First-principles data

Task: estimate the SevenNet-l3i5 (machine-learned potential) result for In$_2$Ni$_5$Pd [I4/mmm, #139].
Answer: formation enthalpy -0.11 eV/atom

Task: estimate the DFT-PBEsol result for MnHgF2 [C2/m].
Answer: formation enthalpy -1.50 eV/atom

Q: What does DFT-PBEsol give for In2Ga2STe5 [Cm]?
A: The formation enthalpy is -0.29 eV/atom.

Task: estimate the SevenNet-l3i5 (machine-learned potential) result for Ga$_3$NiY$_4$ [Imm2, #44].
Answer: formation enthalpy -0.59 eV/atom

Q: What does mBEEF give for Al$_2$InP$_2$Sb [Cm, #8] (remark: doubtful: it includes the strain energy of another functional's geometry)?
A: The formation enthalpy is -0.45 eV/atom.

Q: What does SCAN+rVV10 give for Li2YAsO4 [P2/m] (remark: doubtful: it includes the strain energy of another functional's geometry)?
A: The formation enthalpy is -2.30 eV/atom.

Task: estimate the PET-MAD-S 1.6 (machine-learned potential) result for Al$_2$Ca$_3$In$_4$ [C2/m, #12].
Answer: formation enthalpy -0.44 eV/atom

Q: What does PET-OMAD-S (machine-learned potential) give for In$_3$N$_2$P [Cmc2$_1$, #36]?
A: The formation enthalpy is -0.02 eV/atom.

Task: estimate the rev-vdW-DF2 result for Mo2Pt2Se7Te [P3m1].
Answer: formation enthalpy -0.30 eV/atom

Task: estimate the AM05 result for Zr2Ir2InAl [P-6m2].
Answer: formation enthalpy -0.63 eV/atom

Q: What does DFT-HSE06 give for Hf$_2$Mo$_3$ [R-3m, #166]?
A: The formation enthalpy is -0.02 eV/atom.

Task: estimate the DFT-r2SCAN result for AgCuGa$_2$SeTe$_3$ [Pc, #7].
Answer: formation enthalpy -0.35 eV/atom